Computed values

Q: What does PET-OMAD-S (machine-learned potential) give for ZrGeSi4N8 in C2/m?
A: The bulk elastic modulus is 256 GPa.

When bulk NaBr (rock-salt, Fm-3m) is measured, the band gap is 7.5 eV (approximate).
Task: estimate the HSE06@PBE result for the (110) surface of rock-salt NaBr in Fm-3m (12.6 Å film).
Answer: calculated direct gap E_g,dir 4.805 eV